Calculated properties

ligand-exchange equilibrium [Sb(OH)$_{3}$] + C$_{3}$H$_{4}$O$_{4}$ ⇌ [Sb(C$_{3}$H$_{2}$O$_{4}$)(OH)(H$_{2}$O)] + H$_{2}$O in water, ligand, in any protonation state: malonate / ωB97M-V/C-PCM//B3LYP-D4 with no outer waters (remark: not checked against measurements, and ωB97M-V/SMD's mean absolute error on binding constants is 8.1 log units) / log10(K$_{eq}$) at T = 25 °C -0.4